{"formula": "ion-pair production in the gas phase (e + SiH3SiH → Si(SiH3)⁺ + H⁻ + e)", "xc": "r²SCAN-D4//ωB97X-D3(BJ)", "remark": "not checked against measurements", "thermochemical threshold energy at 0 K [eV]": 10.27}
{"formula": "the gas-phase dissociative electron attachment e⁻ + AlCl(OMe) → Al(OMe) + Cl⁻", "xc": "B2GP-PLYP-D3(BJ)//ωB97X-D3(BJ)", "remark": "not checked against measurements", "thermochemical threshold energy at 0 K [eV]": -0.53}
{"formula": "the gas-phase dissociative ionization e⁻ + SiClI → SiCl + I⁺ + 2 e⁻", "xc": "CCSD(T)//ωB97X-D3(BJ)", "remark": "not checked against measurements", "thermochemical threshold energy at 0 K [eV]": 13.12}
{"formula": "gas-phase dissociative electron attachment e⁻ + InHMeCl → InHCl⁻ + CH3", "xc": "PBE0-D3(BJ)//ωB97X-D3(BJ)", "remark": "not checked against measurements", "thermochemical threshold energy at 0 K [eV]": 0.49}
{"formula": "gas-phase dissociative electron attachment e⁻ + CoCl2(PMe3) → CoCl2⁻ + PMe3", "xc": "PBE0-D3(BJ)//ωB97X-D3(BJ)", "remark": "not checked against measurements", "thermochemical threshold energy at 0 K [eV]": -0.98}
{"formula": "the gas-phase dissociative ionization e⁻ + SiClBr2 → SiBr2⁺ + Cl + 2 e⁻", "xc": "CCSD(T)//ωB97X-D3(BJ)", "remark": "not checked against measurements", "thermochemical threshold energy at 0 K [eV]": 12.06}
{"formula": "dipolar dissociation (DD) channel e⁻ + Ta(NH2)4 → [NH2]⁻ + [Ta(NH2)3]⁺ + e⁻ (gas phase)", "xc": "B2GP-PLYP-D3(BJ)//ωB97X-D3(BJ)", "remark": "not checked against measurements", "thermochemical threshold energy at 0 K [eV]": 8.87}
{"formula": "gas-phase dissociative ionization e⁻ + TaCl(OEt) → Ta(OEt)⁺ + Cl + 2 e⁻", "xc": "B2GP-PLYP-D3(BJ)//ωB97X-D3(BJ)", "remark": "not checked against measurements; a ground state's spin is unsure", "thermochemical threshold energy at 0 K [eV]": 11.83}